VSbO5 (space group C2/c), electrons as charge carriers by HSE06 + spin-orbit coupling => Seebeck coefficient (1e+18 cm⁻³ doping, 300 K) -520 μV K⁻¹, Seebeck coefficient (1e+19 cm⁻³ doping, 300 K) -323 μV K⁻¹, Seebeck coefficient (1e+20 cm⁻³ doping, 300 K) -143 μV K⁻¹, Seebeck coefficient (1e+21 cm⁻³ doping, 300 K) -37 μV K⁻¹